Calculated properties

LaEuPo2 (space group P4/mmm) | HSE06 | shear sound speed (polycrystalline): 1.678 km/s | Debye characteristic temperature from elastic data: 167.0 K
Na2LuScSeS3 (space group Pm, no. 6) | PBEsol | shear sound speed (polycrystalline): 2.779 km/s | Debye characteristic temperature from elastic data: 331.6 K